Calculated properties

[DFT-PBEsol] MgCdSn2O6 (magnesium cadmium tin oxide) (Pmn21), under biaxial strain of +0.75% in the (001) plane (remark: doubtful): hole mass (harmonic mean over directions) = 1.751 m_e
[DFT-PBE] PbRuO4 (lead ruthenium oxide) (Cmmm), pressurized to 4 GPa: volume = 12.6 Å³ per atom